Simulation summary

formula; symmetry; case; theory; remark; result
α-aluminum(III) oxide; -; (Y_Al–V_O) defect complex, charge +1, spin 1/2, about C1 symmetry, nucleus: O with 4 Al at 1.85 to 1.99 Å, 1.95 Å from the atom with the most spin; HSE06; -; "¹⁷O hyperfine coupling (Axx + Ayy + Azz)/3 -38.1 MHz; anisotropic ¹⁷O hyperfine coupling constant b (A∥ = a + 2b) -6.18 MHz; oxygen-17 quadrupole coupling constant (QCC) 2.73 MHz; electric field gradient asymmetry parameter 0.48; ∫(ρ↑ − ρ↓) dV over the atom's Voronoi cell 0.042 electrons; Ns↑ − Ns↓ in the atom's PAW sphere 0.004 electrons"
nickel monosilicide (NiSi); Pnma; Cr_i; PBEsol on r2SCAN geometries; "not checked against measurements; it pushes an atom of Ni off its site"; solution energy of Cr relative to bulk Cr 1.91 eV
amorphous oxide of Ga and Zn in the atomic ratio 2:1; -; "metal with a share of the trapped electrons at interstitial H (charge -1; with two electrons trapped on metals)"; LAK on r2SCAN geometries; "such values missed their lab check; a learned potential made the glass; some sites may ionize in a larger cell; some sites aren't minima in HSE06; most sites include a lasting rearrangement of the glass"; "mean absolute ⁶⁷Zn quadrupolar coupling constant C_Q over 21 sites where that atom is Zn 24.2 MHz; ⁶⁷Zn NMR quadrupolar coupling magnitude abs(C_Q), lowest of 21 Zn sites 11.8 MHz; upper end of the range of ⁶⁷Zn C_Q magnitudes across 21 sites occupied by zinc 45.0 MHz; spread (1 s.d.) in the absolute value of the nuclear quadrupole coupling constant C_Q of ⁶⁷Zn among 21 sites where the atom is zinc 10.3 MHz; average of abs(C_Q) for zinc-67 over the 3 sites where it is bound to 2 O 38.7 MHz; average of abs(C_Q) for zinc-67 over the 18 sites where it is bound to 3 O 21.8 MHz"
amorphous oxide of In and Ga in the atomic ratio 2:1; -; "In atom (bonded to 6 O; 3.92 Å from the defect) at interstitial H (charge -1; as H on metal; nearest metals In at 1.8 Å, Ga at 2.5 Å, Ga at 2.8 Å, Ga at 2.9 Å and Ga at 3.0 Å)"; r2SCAN; "not checked against measurements; a learned potential made the glass; usually not the lowest form at this charge; includes a lasting rearrangement of the glass; without the cell's charged background, about 0.2 eV higher per unit of positive charge; with the core hole its sign may differ"; "In 1s binding energy shift in the initial-state approximation, relative to the In mean in the pristine film 0.20 eV; initial-state In 1s core-level binding energy shift relative to the same atom in the defect-free structure 0.14 eV"
otherwise clean AlN(10-10) surface; -; "reaction H2O(g) + H* → OH* + H2(g) (exchange with a surface group; the molecule's H atom bonds to the surface group's H atom, and the rest of the molecule stays on the surface) at a surface Al atom, slab model with a 1.23 nm² lateral cell"; RPBE//r2SCAN+rVV10; not checked against measurements; "transition-state energy relative to the adsorbed state 0.49 eV; ΔETS with reactants at infinite separation as reference -0.53 eV; ΔE‡_rev (adsorbed products) 0.43 eV"
reaction 1/3 AlH3(N(CH3)3)(g) + 1/2 [RhCl(CO)2]2(g) → Rh(s) + 1/3 AlCl3(g) + 1/3 N(CH3)3(g) + 2 CO(g) + 1/2 H2(g); -; -; r2SCAN+rVV10//rev-vdW-DF2; this method missed its lab check, putting depositions too far uphill; "ΔE_elec of reaction 0.78 eV; Gibbs reaction energy at 200 °C, all gases at 1 bar each -0.88 eV; Gibbs reaction energy at 300 °C, all gases at 1 bar each -1.19 eV; Gibbs reaction energy at 400 °C, all gases at 1 bar each -1.50 eV"
ZrO2(-111) (monoclinic, hydroxylated, bridging OH at 4.5 nm⁻²); -; "F atom (bonded to S; one of 5 alike) of intact adsorbed SF6, coverage = 0.75/nm2"; r2SCAN on r2SCAN+rVV10 geometries; -; "Bader atomic charge q(F) in the electronic ground state -0.67 e; range of initial-state F 1s core-level shifts among like atoms (max − min) 0.09 eV"
C on O's site near the interface of amorphous SiO2 on β-Ga2O3(-201); -; 3.2 Å into the β-Ga2O3 from interface 1; r2SCAN; "one site in one model; shallow levels aren't counted; includes a wider rearrangement of the stack; its depth differs with its charge"; "ground-state charge q at the p-type limit (EF = VBM) of β-Ga2O3 6 e; favoured charge state q at EF = E_CBM of β-Ga2O3 -2 e"
isolated Sb atom on 2×1-reconstructed Si(100) with each dimer atom capped by one H; -; -; transition-state theory on r2SCAN+rVV10; "this method missed its lab check on barriers; the search for paths was incomplete; a lower route may have been missed"; "hopping rate per path in the easiest direction at 25 °C 4.8e-21 s⁻¹; hopping rate per path in the easiest direction at 100 °C 2.2e-14 s⁻¹; hopping rate per path in the easiest direction at 250 °C 8.9e-07 s⁻¹; hopping rate per path in the easiest direction at 400 °C 0.015 s⁻¹"
reaction SiH3N(CH3)2* → N(CH3)2* + SiH3* on Ru/Si-terminated CsCl-type RuSi(110) precovered with 4.1 N(CH3)2 per nm²; -; slab area 0.97 × 10⁻¹⁴ cm² per cell; r2SCAN+rVV10//rev-vdW-DF2; "the same calculation in rev-vdW-DF2 missed its lab check on clean surfaces' barriers; the saddle has no imaginary mode on a rigid slab; the surface itself rearranges; the layer rearranges into a higher form than its reference, and a lower one may exist; further bonds break past the saddle"; "TS energy vs. gas-phase reactant 0.68 eV; difference in gas-referenced transition-state energy between the covered and clean surfaces (covered − clean) 1.85 eV"
calcium disilicide (CaSi2); R-3m; (O_i–V_Ca) defect complex, in a hole beside the vacant site; PBEsol; "not checked against measurements; probably only metastable against splitting into two defects"; "E_f − E_f,min for O sites, Ca-rich limit bounded by zero native defect formation energy 3.27 eV; E_f − E_f,min for O sites, Si-rich limit bounded by zero native defect formation energy 0.47 eV; formation energy above that of the most favorable O site, for chemical potentials at the middle of their allowed range 1.87 eV"
H-covered Ru(0001) (θ = 1 ML, fcc sites); -; "C atom (in C16H41HfN4, which has no bond to the surface; bonded to 2 H, N and C; C-N 1.50 Å, C-C 1.52 Å; one of 3 alike) of reacted Hf(NEt2)4 (turned into C16H41HfN4 (with H from the slab, with no bond to the surface)), coverage = 0.63/nm2"; r2SCAN ΔSCF on r2SCAN+rVV10 geometries; "its lab check passed, but had no case like this; other products may be lower; the hole is probably overscreened in this small cell"; EB(C 1s) (EF = 0, calibrated to one experimental line) 286.95 eV